According to DFT-PBEsol, W3Au [Pm-3n, cubic] has a volume per atom of 15.8 Å³ per atom.
At the DFT-r2SCAN level, Pd6CuAuIn2 [P-1, triclinic] ((2+2) SL) shows a volume per atom of 15.8 Å³ per atom.
According to DFT-HSE06, Sr2Pt6BC [P4mm] (1 + 1 superlattice) has a volume per atom of 16.3 Å³ per atom.
At the SevenNet-l3i5 (machine-learned potential) level, Hf2Ti2Te3Se3 [P-1, triclinic] ((2+2) SL) shows a volume per atom of 24.4 Å³ per atom.
At the MACE-MPA-0 (machine-learned potential) level, Hf2TeSe [Pmc21, orthorhombic] (remark: doubtful: it relaxed to a cell whose proportions differ from the given one's by over 8%) shows a volume per atom of 22.0 Å³ per atom.
At the DFT-r2SCAN level, MgVIrZn [F-43m, cubic] shows a volume per atom of 14.3 Å³ per atom.
According to DFT-r2SCAN, Hf3Zr3Ru4Ir2 [Pmma, orthorhombic] ((2+2) SL) has a volume per atom of 17.3 Å³ per atom.
At the SevenNet-l3i5 (machine-learned potential) level, MoWB4 [R3m, rhombohedral] ((1+1) SL) shows a volume per atom of 9.3 Å³ per atom.